Computed values

* reaction Ta((CH3)3CN)(CH3NCH2)(N(CH3)2)2* → Ta((CH3)3CN)(N(CH3)2)2* + CH3NCH2* on Al-terminated Al3Ta(110): optB88-vdW//rev-vdW-DF2 (remark: the same calculation in rev-vdW-DF2 missed its lab check; the saddle has no imaginary mode on a rigid slab) activation energy from the adsorbed reactant 1.12 eV
* surface dissociation step NCCN(ad) → 2 CN(ad) on rhodium(211): rev-vdW-DF2 (remark: this method missed its lab check) activation energy from the adsorbed reactant 0.24 eV
* CH2C(O)N* dissociation to CH2CN* + O* at the (111) surface of copper: RPBE//rev-vdW-DF2 activation energy from the adsorbed reactant 0.93 eV
* the reaction CHCHC* → CCHC* + H* on Si-terminated TiSi(210) (axes b < c < a): RPBE//rev-vdW-DF2 activation energy from the adsorbed reactant 1.13 eV
* surface decomposition of CH2CHCHCH2* to CH2CHCHCH* + H* on the Si termination of tetragonal-phase MoSi2(112): rev-vdW-DF2 (remark: this method missed its lab check) activation energy from the adsorbed reactant 1.57 eV, E_a,app (from the gas-phase reactant) -0.69 eV
* reaction Ir(EtCp)(cod)* → Ir(EtCp)* + cod* on Ir(111) precovered with 7.4 O per nm², 1.61 nm² cell, cod: 1,5-cyclooctadiene: RPBE//rev-vdW-DF2 (remark: includes a transfer of charge that depends on the cell, and is probably overstated; DFT didn't follow the whole path; the reactant is unbound in this method, so this means little) activation energy from the adsorbed reactant 2.01 eV
* the reaction RuF* → Ru* + F* on Ru(0001) precovered with 5.9 I per nm², 1.02 nm² cell: r2SCAN+rVV10//rev-vdW-DF2 (remark: the same calculation in rev-vdW-DF2 missed its lab check on clean surfaces' barriers; the barrier may be too high, as the path starts above the reactants' lowest state) activation energy from the adsorbed reactant 0.64 eV, activation energy of the reverse reaction from the separately adsorbed products 0.58 eV, E_TS(covered) − E_TS(clean), both relative to the gas phase 0.32 eV
* CHCCCCH* fragmentation step giving CHCCC* + CH* on an Mo(110) slab: r2SCAN+rVV10//rev-vdW-DF2 (remark: the same calculation in rev-vdW-DF2 missed its lab check) activation energy from the adsorbed reactant 0.53 eV
* reaction Co(Me-amd)2* → Co(CH3NC(CH3)NCH2)(Me-amd)* + H* on Co/Si-terminated CoSi(100), Me-amd: N,N'-dimethylacetamidinate: optB88-vdW//rev-vdW-DF2 (remark: the same calculation in rev-vdW-DF2 missed its lab check; the barrier may be too low, as DFT didn't follow the whole path) activation energy from the adsorbed reactant 0.87 eV, E_a,app (from the gas-phase reactant) -4.03 eV
* dissociation of adsorbed SiBr2CH3 into SiBrCH3* and Br* on Si-terminated C54 TiSi2(111): RPBE//rev-vdW-DF2 activation energy from the adsorbed reactant 0.02 eV
* Nb(CH3)Cl(ads) → Nb(CH3)(ads) + Cl(ads) on Si-terminated NbSi2(10-12): r2SCAN+rVV10//rev-vdW-DF2 (remark: the same calculation in rev-vdW-DF2 missed its lab check) activation energy from the adsorbed reactant 0.88 eV
* reaction Ti(N(CH3)2)2(C2H5)Cl* → Ti(N(CH3)2)2(C2H4)Cl* + H* on Al-terminated Al3Ti(110): optB88-vdW//rev-vdW-DF2 (remark: the same calculation in rev-vdW-DF2 missed its lab check; further bonds break past the saddle) activation energy from the adsorbed reactant 0.52 eV
* MoOCl3* → MoOCl2* + Cl* on the Mo/N-terminated β-Mo2N(001) surface: optB88-vdW//rev-vdW-DF2 (remark: the same calculation in rev-vdW-DF2 missed its lab check; it probably has a faster way to split) activation energy from the adsorbed reactant 0.39 eV, E_a,app (from the gas-phase reactant) -5.26 eV
* elementary step HCN* → CH* + N* at the Co/Si-terminated (110) surface of CoSi2: rev-vdW-DF2 (remark: this method missed its lab check) activation energy from the adsorbed reactant 1.00 eV, E_a,app (from the gas-phase reactant) -0.46 eV
* CCHCHCHCHC* dissociation to CHCHCHC* + CHC* on Mo3Si(110)-Si: RPBE//rev-vdW-DF2 activation energy from the adsorbed reactant 1.18 eV
* H atom transfer from adsorbed COOH to the Al-terminated θ-CuAl2(001) surface, leaving CO2*: r2SCAN+rVV10//rev-vdW-DF2 (remark: the same calculation in rev-vdW-DF2 missed its lab check) activation energy from the adsorbed reactant 1.02 eV
* scission of chemisorbed CH2NC into adsorbed CH2 and adsorbed CN on CsCl-type RuSi(110) with Ru/Si termination: r2SCAN+rVV10//rev-vdW-DF2 (remark: the same calculation in rev-vdW-DF2 missed its lab check) activation energy from the adsorbed reactant 1.00 eV
* elementary step CpAl(CH3CH(CH2)CH3)2* → CpAl(CH3CH(CH2)CH3)* + CH3CH(CH2)CH3* over RhAl(110) with mixed Al/Rh termination: r2SCAN+rVV10//rev-vdW-DF2 (remark: the same calculation in rev-vdW-DF2 missed its lab check) activation energy from the adsorbed reactant 0.34 eV, E_a,app (from the gas-phase reactant) -2.61 eV
* reaction SiClOCH(CH2N(CH3)2)(CH3)* → SiOCH(CH2N(CH3)2)(CH3)* + Cl* on Ni/Si-terminated NiSi(010) (axes b < a < c): optB88-vdW//rev-vdW-DF2 (remark: the same calculation in rev-vdW-DF2 missed its lab check; the surface itself rearranges) activation energy from the adsorbed reactant 0.37 eV
* the reaction CH3CHCH2* → CH3CCH2* + H* on Si-terminated tetragonal WSi2(112): r2SCAN+rVV10//rev-vdW-DF2 (remark: the same calculation in rev-vdW-DF2 missed its lab check) activation energy from the adsorbed reactant 1.36 eV, E_a,app (from the gas-phase reactant) -0.18 eV
* reaction SiBr4* → SiBr3* + Br* on Si-terminated ZrSi2(021) (axes c < a < b): rev-vdW-DF2 (remark: this method missed its lab check) activation energy from the adsorbed reactant 0.08 eV, E_a,app (from the gas-phase reactant) -0.42 eV
* elementary step Co(CH2CHCH2)* → Co(CH2CHCH)* + H* at the Al/Co-terminated (110) surface of CoAl: r2SCAN+rVV10//rev-vdW-DF2 (remark: the same calculation in rev-vdW-DF2 missed its lab check; the energy of spin polarization is rev-vdW-DF2's; the program warned about an electronic state; may be too high, as its change with spin is borrowed; the slab's lower magnetic state isn't used) activation energy from the adsorbed reactant 0.43 eV
* PH2(ads) → PH(ads) + H(ads) on Al-terminated RuAl(100): RPBE//rev-vdW-DF2 (remark: the saddle has no imaginary mode on a rigid slab) activation energy from the adsorbed reactant 0.61 eV
* reaction Ir(EtCp)(cod)* → Ir(cyclo[CH2CH2CHCHCH2CHCHCH])(EtCp)* + H* on Al/Ir-terminated IrAl(110), cod: 1,5-cyclooctadiene: RPBE//rev-vdW-DF2 (remark: the reactant is unbound in this method, so this means little) activation energy from the adsorbed reactant 0.61 eV
* elementary step HCN* → CH* + N* at the Al/Ni-terminated (110) surface of NiAl: RPBE//rev-vdW-DF2 activation energy from the adsorbed reactant 1.31 eV, E_a,app (from the gas-phase reactant) 0.90 eV
* ALD surface step Al(N(CH3)2)Cl2* → AlCl2* + N(CH3)2* on the Al/Sc-terminated Al3Sc(111) slab: RPBE//rev-vdW-DF2 activation energy from the adsorbed reactant 0.94 eV, E_a,app (from the gas-phase reactant) 0.12 eV
* the reaction SiCl2CH3* → SiClCH3* + Cl* on Si-terminated PtSi(011) (axes b < a < c): rev-vdW-DF2 (remark: this method missed its lab check) activation energy from the adsorbed reactant 0.41 eV
* the reaction CHNH* → CNH* + H* on Si-terminated Mo5Si3(110): r2SCAN+rVV10//rev-vdW-DF2 (remark: the same calculation in rev-vdW-DF2 missed its lab check; the barrier may be too low, as DFT didn't follow the whole path; a much lower path may exist) activation energy from the adsorbed reactant 1.40 eV
* reaction Si(CH3)(N(C(CH3)(NCH3))(CH3))* → SiN(C(CH3)(NCH3))(CH3)* + CH3* on Co(0001): optB88-vdW//rev-vdW-DF2 (remark: the same calculation in rev-vdW-DF2 missed its lab check) activation energy from the adsorbed reactant 1.29 eV
* surface reaction NiCl(ads) → Ni(ads) + Cl(ads) on Si-terminated NiSi2(111): RPBE//rev-vdW-DF2 activation energy from the adsorbed reactant 1.03 eV